DFT results

| crystal | case | method | remark | thermodynamic charge-state transition energy (+1/0) measured from the valence band top of amorphous InGa₃Zn₂O₈ [eV] |
|---|---|---|---|---|
| O-site N near the a-Al₂O₃/a-InGa₃Zn₂O₈ interface | 0.2 Å from interface 1 on the amorphous InGa₃Zn₂O₈ side | DFT-r2SCAN | one site in one model; a metastable level in HSE06; the glass itself may hold the carrier; the same calculation in HSE06 missed its lab check | 0.89 |
| O-site N near the a-HfO₂/a-InGa₃Zn₂O₈ interface | 0.6 Å from interface 1 on the amorphous InGa₃Zn₂O₈ side | HISS | one site in one model; a metastable level in HSE06; the glass itself may hold the carrier; includes a wider rearrangement of the stack; the same calculation in HSE06 missed its lab check | 3.47 |